Simulation summary

* zinc selenide (ZnSe), (110) face, film thickness 11.8 Å: Stillinger-Weber (force field) surface energy per unit area 0.95 J/m2 [expt.: surface energy = 0.6 J/m² ((110) face, fracture energy, fracture experiments)]
* ordered Mg0.5Zn0.5F2 (100) (space group Cmmm), film thickness 16.8 Å: DFT-PBE surface energy per unit area 0.47 J/m2
* CaMg2Bi2 (0001) (space group P-3m1), film thickness 22.8 Å: DFT-PBEsol surface energy per unit area 0.55 J/m2
* marcasite-type nickel diantimonide (100), film thickness 7.8 Å: DFT (LDA) (remark: doubtful: it includes the strain energy of another functional's geometry) surface energy per unit area 1.44 J/m2
* RhCo (11-20) (space group P-6m2), film thickness 3.9 Å: DFT-PBEsol surface energy per unit area 2.71 J/m2
* gallium arsenide (GaAs), (110) face, film thickness 4.1 Å: WC (remark: doubtful: it includes the strain energy of another functional's geometry) surface energy per unit area 0.58 J/m2 [expt.: surface energy = 0.86 J/m² (zinc-blende, (110) face)]
* Ti6C5N (010) (space group C2/m), film thickness 9.0 Å: PET-OMAD-S (machine-learned potential) surface energy per unit area 4.01 J/m2
* palladium silicide (Pd2Si) (space group P-62m), (10-10) face, film thickness 5.6 Å: SevenNet-0 (machine-learned potential) surface energy per unit area 1.18 J/m2
* CuPt-ordered InGaAs2 (space group R3m), (11-20) surface, 4.2 Å film: DFT (r2SCAN) (remark: doubtful: it includes the strain energy of another functional's geometry) surface energy per unit area 0.48 J/m2
* HgZnSe2 (space group P63mc), (10-10) surface, 3.6 Å film: r²SCAN+D3(BJ) (remark: doubtful: it includes the strain energy of another functional's geometry) surface energy per unit area 0.33 J/m2
* vacancy-ordered double perovskite rubidium hexachlorotitanate (111), film thickness 5.9 Å: DFT-PBE surface energy per unit area 0.06 J/m2
* indium monosulfide (InS) (space group Pnnm), (010) face, film thickness 10.7 Å: PBE+D3 (remark: doubtful: it includes the strain energy of another functional's geometry) surface energy per unit area 0.90 J/m2
* alumina (Al2O3) (space group Pbcn), (100) face, film thickness 10.6 Å: DFT-PBE surface energy per unit area 1.30 J/m2 [expt.: Al2O3 (phase not stated): mean surface energy = 0.905 J/m² (face)]
* ordered Cd0.5Hg0.5S0.5Se0.5 (11-20) (space group P3m1), film thickness 8.6 Å: Stillinger-Weber (force field) surface energy per unit area 0.72 J/m2
* silver selenide (Ag2Se) (space group Cmcm), (100) face, film thickness 9.0 Å: WC (remark: doubtful: it includes the strain energy of another functional's geometry) surface energy per unit area 0.23 J/m2
* SnPb2Mg3Se6 (010) (space group C2/m), film thickness 6.2 Å: DFT (r2SCAN) surface energy per unit area 0.61 J/m2
* Al3PAsSb (010) (space group Cm), film thickness 8.2 Å: DFT-PBE (remark: doubtful: it includes the strain energy of another functional's geometry) surface energy per unit area 0.68 J/m2
* ScVSn2 (space group Pmn21), (100) surface, 4.2 Å film: DFT (r2SCAN) (remark: doubtful: it includes the strain energy of another functional's geometry) surface energy per unit area 0.81 J/m2
* Mn2InB2 (space group Cmmm), (100) surface, 8.6 Å film: DFT-PBEsol (remark: doubtful) surface energy per unit area 2.68 J/m2
* wurtzite gallium antimonide (10-10), film thickness 7.6 Å: DFT-PBE surface energy per unit area 0.37 J/m2
* Pt2Al3 (space group P-3m1), (10-10) surface, 7.3 Å film: vdW-DF-cx (remark: doubtful: it includes the strain energy of another functional's geometry) surface energy per unit area 2.25 J/m2
* CuInSSe (11-20) (space group P3m1), film thickness 8.0 Å: PET-MAD-S 1.6 (machine-learned potential) surface energy per unit area 0.31 J/m2
* ordered Cd0.5Zn0.5Se0.5Te0.5 (11-20) (space group P3m1), film thickness 8.5 Å: SevenNet-l3i5 (machine-learned potential) surface energy per unit area 0.09 J/m2
* Mg4CdSe5 (space group R3m), (11-20) surface, 4.3 Å film: LAK (remark: doubtful: it includes the strain energy of another functional's geometry) surface energy per unit area 0.45 J/m2
* ordered AgTa0.5Nb0.5O3 (11-20) (space group R-3), film thickness 10.9 Å: DFT-PBEsol surface energy per unit area 0.78 J/m2
* Al2B3N5 (100) (space group C2), film thickness 6.3 Å: DFT-PBEsol surface energy per unit area 2.37 J/m2
* TiAl2 (010) (space group Cmmm), film thickness 6.1 Å: revPBE (remark: doubtful: it includes the strain energy of another functional's geometry) surface energy per unit area 1.58 J/m2
* calcium fluoride (CaF2) (space group Pmc21), (010) face, film thickness 8.3 Å: DFT-PBEsol surface energy per unit area 0.75 J/m2 [expt.: CaF2 (fluorite, Fm-3m): surface energy = 0.45 J/m² (controlled cleavage)]
* ordered Mg0.25Cd0.25Zn0.5Te (010) (space group Cm), film thickness 8.8 Å: MACE-MPA-0 (machine-learned potential) surface energy per unit area 0.20 J/m2
* BeGeAs2 (space group R3m), (11-20) surface, 3.8 Å film: PBE+rVV10L (remark: doubtful: it includes the strain energy of another functional's geometry) surface energy per unit area 0.70 J/m2
* Ag2LiCl2Br (11-20) (space group P3m1), film thickness 3.8 Å: PBE+D3 (remark: doubtful: it includes the strain energy of another functional's geometry) surface energy per unit area 0.35 J/m2
* TiNbO4 (100) (space group Cmmm), film thickness 16.6 Å: DFT-PBEsol surface energy per unit area 0.86 J/m2